ωB97X-D3(BJ) predicts that the transition state of the gas-phase ligand exchange WH2Cp2 + Al(N(CH3)2)3 → WH(N(CH3)2)Cp2 + AlH(N(CH3)2)2 (singlet pathway) has a magnitude of ν_imag of 440 cm⁻¹, a W–Al distance for the extra bond between the two reactants of 3.27 Å, a Mayer bond order of the extra tungsten–aluminum bond connecting the two reactant fragments of 0.24 and a Hirshfeld charge of the first reactant fragment of 0.36 e.
ωB97X-D3(BJ) predicts that the first-order saddle point on the gas-phase ligand-exchange pathway from SiHCl(CH2CH3)2 + Zn(C2H5)2 to SiH(CH2CH3)3 + Zn(C2H5)Cl (singlet pathway) has a magnitude of ν_imag of 239 cm⁻¹, a Si–Zn distance for the extra bond between the two reactants of 2.71 Å, a Mayer bond order of the extra silicon–zinc bond connecting the two reactant fragments of 0.13 and a Hirshfeld charge of the first reactant fragment of -0.07 e.
ωB97X-D3(BJ) predicts that the transition state of the gas-phase abstraction Ru(CH2CHCH2)2(cod) + OH → Ru(cyclo[CH2CH2CHCHCH2CHCHCH])(CH2CHCH2)2 + H2O (doublet path; cod: 1,5-cyclooctadiene) has a magnitude of ν_imag of 136 cm⁻¹, a Hirshfeld charge of the first reactant fragment of 0.05 e and an α minus β electron population on the first reactant's atoms of 0.19.
ωB97X-D3(BJ) predicts that the transition state of the gas-phase addition Mo((CH3)3CN)2Cl2 + CH3OH → Mo((CH3)3CNH)((CH3)3CN)(CH3O)Cl2 (singlet pathway) has a magnitude of ν_imag of 1448 cm⁻¹ and a Hirshfeld charge of the first reactant fragment of 0.14 e.
ωB97X-D3(BJ) predicts that the activated complex in the gas-phase protolytic reaction between Hf(CH3O)4 and PH3 that yields Hf(CH3O)3(PH2) and CH3OH (singlet pathway) has a magnitude of ν_imag of 1050 cm⁻¹ and a Hirshfeld charge of the first reactant fragment of 0.06 e.
ωB97X-D3(BJ) gives the first-order saddle point on the gas-phase ligand-exchange pathway from Si(CH3)2(OCH3)2 + Al(CH3)3 to Si(CH3)3(OCH3) + Al(CH3O)(CH3)2 (singlet pathway) a magnitude of ν_imag of 161 cm⁻¹ and a Hirshfeld charge of the first reactant fragment of 0.00 e.
ωB97X-D3(BJ) predicts that the first-order saddle point on the gas-phase ligand-exchange pathway from SiHCl2CH2CH3 + Zn(C2H5)2 to SiCl2(CH2CH3)2 + ZnH(C2H5) (singlet pathway) has a magnitude of ν_imag of 117 cm⁻¹, a Si–Zn distance for the extra bond between the two reactants of 2.52 Å, a Mayer bond order of the extra silicon–zinc bond connecting the two reactant fragments of 0.33 and a Hirshfeld charge of the first reactant fragment of -0.19 e.
ωB97X-D3(BJ) predicts that the WO2Cl2 + HF → WO(OH)Cl2F addition transition state in the gas phase (singlet pathway) has a magnitude of ν_imag of 1021 cm⁻¹ and a Hirshfeld charge of the first reactant fragment of 0.11 e.